Computed values

Task: estimate the GGA-PBEsol result for intermetallic TiRu₂ in I4₁/amd.
Answer: ΔHf -0.26 eV atom⁻¹

Task: estimate the GGA-PBEsol result for La₄Ru₂MnFeSi₄ in I-42m (remark: doubtful: it includes the strain energy of another functional's geometry).
Answer: ΔHf -0.61 eV atom⁻¹